DFT results

formula & space group & system & method & remark & result \\
\hline
diffusion of the Ta vacancy along the Σ13 (31-40) twin boundary in WC-type TaN & - & - & RPBE & not checked against measurements & Em along [0001] 1.03 eV; Em along [5-720] 3.70 eV; minimum migration barrier over directions, relative to the bulk value -0.68 eV; migration barrier in the easiest direction minus the bulk's, plus the segregation energy -1.59 eV \\
niobium disilicide (NbSi2) & P6_222 & vacancy-mediated Au diffusion, substitutional on the Si site, paired with V_Si & PBEsol on r²SCAN geometries & not checked against measurements; activation energies built on it missed their lab check & Em along [001] 0.86 eV; upper bound on the migration barrier for three-dimensional diffusion 1.01 eV; energy of the highest solute–vacancy exchange transition state above the lowest-energy solute–vacancy pair 0.70 eV \\
alpha-quartz germania & P3_121 & Mo_i diffusion, path: the lowest for long-range travel along one line, charge +2 & DFT-HSE06 & not checked against measurements & migration energy ΔEm 1.09 eV \\
WN & Pm-3m & Ge migration by the interstitial mechanism & DFT-r2SCAN & not checked against measurements & activation energy for migration in three dimensions 5.23 eV; dissolution energy of Ge at the rate-limiting saddle point (reference: bulk germanium) 7.84 eV \\
diffusion of the Co vacancy along the coincidence interface of B20 CoSi(001) with Ti(0001) & - & 6:15 coincidence cell, rotation angle 0°, Ti strained by 3.4% and -0.5% & DFT-PBEsol & the same calculation in r2SCAN missed its lab check; an idealized interface; metastable, as the host can rebuild around the defect; not relaxed in its magnetic state; the interface was relaxed in a higher electronic state & Em along [100] 2.61 eV; Em along [010] 2.92 eV \\
tantalum diboride (TaB2) & P6/mmm & vacancy-mediated Mo diffusion, substitutional on the Ta site, paired with V_Ta & PBEsol on r²SCAN geometries & not checked against measurements; activation energies built on it missed their lab check & Em in the (001) plane 5.91 eV; upper bound on the migration barrier for three-dimensional diffusion 8.58 eV; energy of the highest solute–vacancy exchange transition state above the lowest-energy solute–vacancy pair 5.20 eV \\
Ta2N & P-31m & K migration by the vacancy mechanism, on Ta's site, paired with a vacancy of Ta & optB86b-vdW on r²SCAN geometries & not checked against measurements; activation energies built on it missed their lab check & Em in the (001) plane 4.95 eV; upper bound on the migration barrier for three-dimensional diffusion 5.20 eV; energy of the highest solute–vacancy exchange transition state above the lowest-energy solute–vacancy pair 4.36 eV \\
osmium (Os) & P6_3/mmc & vacancy-mediated Zn diffusion, substitutional on the Os site, paired with V_Os & PBEsol on r²SCAN geometries & not checked against measurements & Em in the (001) plane 3.05 eV; upper bound on the migration barrier for three-dimensional diffusion 3.14 eV; energy of the highest solute–vacancy exchange transition state above the lowest-energy solute–vacancy pair 0.99 eV; solute–vacancy binding energy (positive = attractive) 0.44 eV \\
dinickel silicide (Ni2Si) & Pnma & Al_i diffusion, b is the shortest and c the longest lattice vector & optB86b-vdW on r²SCAN geometries & not checked against measurements & Em along [010] 1.11 eV; Em in the (100) plane 1.31 eV; activation energy for migration in three dimensions 1.45 eV; dissolution energy of Al at the rate-limiting saddle point (reference: bulk aluminum) 3.99 eV \\
rhodium silicide (RhSi) & Pnma & Sn_i diffusion, b is the shortest and c the longest lattice vector & DFT-r2SCAN & not checked against measurements & Em along [010] 2.42 eV; Em in the (100) plane 2.62 eV; activation energy for migration in three dimensions 2.64 eV; dissolution energy of Sn at the rate-limiting saddle point (reference: bulk tin) 5.67 eV \\
dimolybdenum carbide (Mo2C) & Pbcn & Cd_i diffusion, cell edges ordered a < c < b & RPBE on r²SCAN geometries & not checked against measurements & Em along [001] 0.54 eV; activation energy for migration in three dimensions 1.70 eV; dissolution energy of Cd at the rate-limiting saddle point (reference: bulk cadmium) 8.22 eV \\
iridium oxide (IrO2) & P4_2/mnm & vacancy-mediated Sc diffusion, substitutional on the Ir site, paired with V_Ir & PBEsol on r²SCAN geometries & not checked against measurements; activation energies built on it missed their lab check & Em along [110] 4.60 eV; upper limit of the migration energy within the (001) plane 4.72 eV; upper bound on the migration barrier for three-dimensional diffusion 4.91 eV; energy of the highest solute–vacancy exchange transition state above the lowest-energy solute–vacancy pair 2.18 eV \\
cobalt disilicide (CoSi2) & Fm-3m & vacancy-mediated Pd diffusion, starting from an Pd_Si–V_Si pair, whose minimum-energy arrangement puts Pd on the Co sublattice & optB86b-vdW on r²SCAN geometries & not checked against measurements; a structure wasn't relaxed in its final electronic state; an upper bound; activation energies built on it missed their lab check & Em in the (010) plane 1.56 eV; upper bound on the migration barrier for three-dimensional diffusion 1.56 eV; energy of the highest solute–vacancy exchange transition state above the lowest-energy solute–vacancy pair 1.56 eV \\
rhenium (Re) & P6_3/mmc & vacancy-mediated Zr diffusion, substitutional on the Re site, paired with V_Re & DFT-r2SCAN & not checked against measurements & Em in the (001) plane 1.82 eV; upper bound on the migration barrier for three-dimensional diffusion 1.87 eV; energy of the highest solute–vacancy exchange transition state above the lowest-energy solute–vacancy pair 1.82 eV; solute–vacancy binding energy (positive = attractive) 0.78 eV \\
3C-silicon carbide & - & Fe_i diffusion, path: the lowest for long-range travel, charge +2 & DFT-r2SCAN & a change of spin could lower the barrier; not checked against measurements & migration energy ΔEm 2.74 eV; pressure derivative of the migration barrier, dE_m/dP 8.1 Å³; strain derivative of the migration barrier for biaxial strain in the (001) plane (tensile positive), minimum over orientations -165 meV/%; biaxial strain sensitivity of the activation energy for migration, (001) plane, tension positive, signed maximum over orientations -142 meV/%; lowest (signed) strain coefficient of the migration energy among orientations, under uniaxial tension along [110] -176 meV/%; upper limit over orientations of the slope of hopping barrier versus tensile strain, uniaxial loading along [110] 7 meV/% \\
Ni2Al3 & P-3m1 & vacancy-mediated Be diffusion, substitutional on the Ni site, paired with V_Ni & PBEsol on r²SCAN geometries & not checked against measurements; the whole cell distorts, so it may depend on the cell's size; an upper bound; activation energies built on it missed their lab check & Em in the (001) plane 2.52 eV; upper bound on the migration barrier for three-dimensional diffusion 2.71 eV; energy of the highest solute–vacancy exchange transition state above the lowest-energy solute–vacancy pair 2.22 eV \\